With RPBE//r2SCAN+rVV10, we obtain for AlN(10-10), with one NH2 on each top Al and one H on each top N, after replacing 1.1 NH2 per nm² by Cl (surface area of 0.93 nm² per cell) a ΔE_vac vs. the unmodified surface (referenced to the potential deep in the slab) of 0.44 eV.
Calculations on a rearranged form of bare monoclinic HfO2(001), after replacing 11.4 O per nm² by 2 F each (1.05 nm² cell) with HSE06//r2SCAN+rVV10 (remark: a rebuilt layer, which a real surface needn't reach) yield a ΔE_vac vs. the unmodified surface (referenced to the potential deep in the slab) of -0.50 eV.
Calculations on Si0.5Ge0.5(100), with OH on each dimer's Si and H on its Ge, on alternate sides of the row, after replacing 3.3 OH per nm² by Cl (surface area of 1.23 nm² per cell) with HSE06//r2SCAN+rVV10 (remark: one random arrangement of the alloy; r2SCAN+rVV10 missed its lab check on level shifts) yield a ΔE_vac vs. the unmodified surface (referenced to the potential deep in the slab) of 0.98 eV.
Calculations on H adsorbed on clean Si(100)-p(2×2) with tilted dimers, 3.4 atoms/nm² (surface area of 1.18 nm² per cell) with rev-vdW-DF2//r2SCAN+rVV10 (remark: r2SCAN+rVV10 missed its lab check on level shifts) yield a ΔE_vac vs. the unmodified surface (referenced to the potential deep in the slab) of -0.16 eV.
Calculations on hydroxylated rutile SnO2(110), with 4.7 terminal OH and 4.7 bridging OH per nm², after adsorbing 6.2 HF per nm² (surface area of 1.29 nm² per cell) with HSE06//r2SCAN+rVV10 (remark: sensitive to the slab's thickness) yield a ΔE_vac vs. the unmodified surface (referenced to the potential deep in the slab) of 0.42 eV.
With rev-vdW-DF2//r2SCAN+rVV10, we obtain for a rearranged form of amorphous SiO2 with OH, after adsorbing 0.7 HCl per nm² (1.45 nm² cell) (remark: one patch of a glass that a learned potential made) a ΔE_vac vs. the unmodified surface (referenced to the potential deep in the slab) of 0.28 eV.
With r2SCAN+rVV10, we obtain for β-phase Si3N4(0001) with 6.0 nm⁻² OH and 6.0 nm⁻² NH, with 0.7 nm⁻² OH exchanged for F (surface area of 1.50 nm² per cell) (remark: the starting surface has a lower form) a ΔE_vac vs. the unmodified surface (referenced to the potential deep in the slab) of -0.04 eV.
With rev-vdW-DF2//r2SCAN+rVV10, we obtain for initially clean amorphous Al2O3 after adsorption of 7.2 HCl/nm² (surface area of 1.11 nm² per cell) (remark: a rebuilt layer, which a real surface needn't reach; one patch of a glass that a learned potential made) a ΔE_vac vs. the unmodified surface (referenced to the potential deep in the slab) of 1.90 eV.
Calculations on hydroxylated β-Ga2O3(010), with 5.8 terminal OH and 5.8 bridging OH per nm², after replacing 2.9 OH per nm² by Br (1.37 nm² cell) with HSE06//r2SCAN+rVV10 yield a ΔE_vac vs. the unmodified surface (referenced to the potential deep in the slab) of 0.92 eV.
With r2SCAN+rVV10, we obtain for HF-treated bixbyite Y2O3(111) (bare before treatment, 1.5 HF/nm² adsorbed) (surface area of 1.94 nm² per cell) a ΔE_vac vs. the unmodified surface (referenced to the potential deep in the slab) of -0.34 eV.
Calculations on O adsorbed on clean Ge(100)-p(2×2) with tilted dimers, 6.3 atoms/nm² (surface area of 1.28 nm² per cell) with r2SCAN+rVV10 (remark: a rebuilt layer, which a real surface needn't reach; this method missed its lab check on level shifts) yield a ΔE_vac vs. the unmodified surface (referenced to the potential deep in the slab) of 0.44 eV.
With RPBE//r2SCAN+rVV10, we obtain for TiO2(110) (rutile, initially clean) following 1:2 O-to-F exchange of 3.5 O/nm² (surface area of 1.15 nm² per cell) (remark: sensitive to the slab's thickness) a ΔE_vac vs. the unmodified surface (referenced to the potential deep in the slab) of 1.18 eV.
With RPBE//r2SCAN+rVV10, we obtain for initially bare bixbyite In2O3(111), after adsorbing 1.7 HBr per nm² (1.78 nm² cell) a ΔE_vac vs. the unmodified surface (referenced to the potential deep in the slab) of 0.00 eV.
With RPBE//r2SCAN+rVV10, we obtain for 4H-SiC(0001), with one H on each top Si atom, after adsorbing 1.0 HF per nm² (0.98 nm² cell) (remark: a rebuilt layer, which a real surface needn't reach; on the hexagonally stacked one of this polytype's two terraces; r2SCAN+rVV10 missed its lab check on level shifts) a ΔE_vac vs. the unmodified surface (referenced to the potential deep in the slab) of 0.09 eV.
Calculations on initially clean monoclinic ZrO2(-111) with 1.5 O atoms per nm² replaced by S (surface area of 1.33 nm² per cell) with HSE06//r2SCAN+rVV10 yield a ΔE_vac vs. the unmodified surface (referenced to the potential deep in the slab) of 0.52 eV.
With r2SCAN+rVV10, we obtain for wurtzite ZnO(10-10) (initially clean) at a coverage of 6.0 HBr/nm² (surface area of 1.34 nm² per cell) (remark: a rebuilt layer, which a real surface needn't reach) a ΔE_vac vs. the unmodified surface (referenced to the potential deep in the slab) of 1.51 eV.